## V_O near the SiO$_2$/Si$_3$N$_4$ interface, 4.1 Å into the amorphous SiO2 from interface 2, at a site bonded to 2 Si
DFT-HSE06 results
remark: one site in one model; not converged with the cell's size; this method missed its lab check
E$_t$ − E$_v$ (+2/+1), a-Si$_3$N$_4$: 1.44 eV
E$_c$ − E(+2/+1), amorphous Si$_3$N$_4$: 3.01 eV
E$_t$ − E$_v$ (+2/+1), a-SiO$_2$: 3.79 eV
E$_c$ − E(+2/+1), amorphous SiO$_2$: 3.68 eV
E$_t$ − E$_v$ (+1/-1), a-Si$_3$N$_4$: 1.93 eV
E$_c$ − E(+1/-1), amorphous Si$_3$N$_4$: 2.52 eV

## nitrogen vacancy (V_N) in the vicinity of the Si$_3$N$_4$/Si(111) interface, 3.6 Å into the amorphous Si3N4 from interface 2, at a site bonded to 3 Si
DFT-HSE06 results
remark: one site in one model; a metastable level; the glass itself may hold the carrier; the carrier is trapped on other atoms nearby; not converged with the cell's size; this method missed its lab check
E$_t$ − E$_v$ (0/-1), a-Si$_3$N$_4$: 2.34 eV
E$_c$ − E(0/-1), amorphous Si$_3$N$_4$: 2.10 eV

## an N vacancy near the interface of amorphous Al2O3 on amorphous Si3N4, 0.2 Å into the amorphous Si3N4 from interface 2, at a site bonded to 2 Al + 2 Si
TASK results
remark: one site in one model; a metastable level in HSE06; the defect moves or rebonds away from this site; includes a wider rearrangement of the stack; the same calculation in HSE06 missed its lab check
E$_t$ − E$_v$ (+2/+1), a-Si$_3$N$_4$: 0.54 eV

## an N vacancy near the interface of Si3N4 on the polar faces of GaN, 1.4 Å into the GaN from interface 1, the Ga face, (0001), of GaN against Si3N4, at a site bonded to 4 Ga
DFT-HSE06 results
remark: one site in one model; this method missed its lab check
E$_t$ − E$_v$ (+1/0), a-Si$_3$N$_4$: 2.48 eV
E$_c$ − E(+1/0), amorphous Si$_3$N$_4$: 1.96 eV
E$_t$ − E$_v$ (0/-1), GaN: 3.20 eV
thermodynamic transition level (0/-1), energy below the conduction band edge of GaN: 0.01 eV
E$_t$ − E$_v$ (0/-1), a-Si$_3$N$_4$: 2.66 eV
E$_c$ − E(0/-1), amorphous Si$_3$N$_4$: 1.78 eV